Li₂NbO₂F (P6₃/mmc, #194) by r2SCAN meta-GGA => rise of pressure for each kelvin at fixed volume and 300 K by r2SCAN 5.93 MPa/K